DFT results

| formula | system | functional | remark | result |
|---|---|---|---|---|
| Mo(110) (clean surface) | reaction Si(NCO)4 → Si(NCO)3* + NCO* at a full inhibitor layer of butanethiol (bound by BuSH → C4H9S* + ½ H2; 5.9 per nm²), less one molecule per cell,, 1.54 nm² periodic slab, gas held at 10 Pa | transition-state theory on optB88-vdW//r2SCAN+rVV10 | not checked against measurements; from a constrained structure, not a true saddle; the inhibitors move aside, over an unknown barrier; the top may be a constrained point on the way into the layer; with estimated vibrations | Arrhenius activation energy for reaction from the adsorbed state (250 °C) 1.28 eV; log k (base 10, k in s⁻¹) for the surface reaction from the adsorbed state at 250 °C -0.2; decadic logarithm of the reverse reaction rate constant, k in s⁻¹, at 250 °C 1.6; base-10 logarithm of the per-site forward rate in s⁻¹ at 250 °C, assuming no reverse reaction -7.9 |
| non-crystalline HfO₂ with 6.7 surface OH groups per square nanometer | reaction O-[C6H15Si]* + HfCl4 → O-HfCl3* + [C6H15Si]Cl at a full inhibitor layer of butyl(dimethylamino)dimethylsilane (bound by SiMe2(nBu)(NMe2) + H* → SiC6H15* + C2H7N; 2.5 per nm²), 1.19 nm² periodic slab, gas held at 10 Pa | transition-state theory on r2SCAN+rVV10 | not checked against measurements; one patch of a glass that a learned potential made; with estimated vibrations | log10(net TOF / s⁻¹) at 150 °C, without competing reactions -20.3; log10(net TOF / s⁻¹) at 250 °C, without competing reactions -16.8; log10(net TOF / s⁻¹) at 350 °C, without competing reactions -14.5 |
| Pt(111) (clean surface) | reaction HfCl4 → HfCl3* + Cl* at a full inhibitor layer of butylphosphonic acid (bound by BuPO3H2 → PC4H10O3* + ½ H2; 4.8 per nm²), less one molecule per cell,, 1.67 nm² periodic slab, gas held at 10 Pa | transition-state theory on rev-vdW-DF2//r2SCAN+rVV10 | not checked against measurements; an unconfirmed saddle; the reference layer relaxed to a lower form; with estimated vibrations | Arrhenius activation energy for reaction from the adsorbed state (250 °C) 1.03 eV; log k (base 10, k in s⁻¹) for the surface reaction from the adsorbed state at 250 °C 3.2; decadic logarithm of the reverse reaction rate constant, k in s⁻¹, at 250 °C 5.2; base-10 logarithm of the per-site forward rate in s⁻¹ at 250 °C, assuming no reverse reaction 3.2 |
| OH-terminated a-MoO₃ (4.1 OH/nm²) as a model for molybdenum native oxide | reaction O-H* + MoO2Cl2 → O-MoO2Cl* + HCl at a full inhibitor layer of ethanol (bound by EtOH + OH* → C2H5O* + H2O; 3.4 per nm²), 1.46 nm² periodic slab, gas held at 10 Pa | transition-state theory on rev-vdW-DF2//r2SCAN+rVV10 | not checked against measurements; from a constrained structure, not a true saddle; one patch of a glass that a learned potential made; the separated products may be too high; with estimated vibrations | log10(net TOF / s⁻¹) at 250 °C, without competing reactions -3.3; log10(net TOF / s⁻¹) at 400 °C, without competing reactions -2.8; log10(net TOF / s⁻¹) at 550 °C, without competing reactions -2.4 |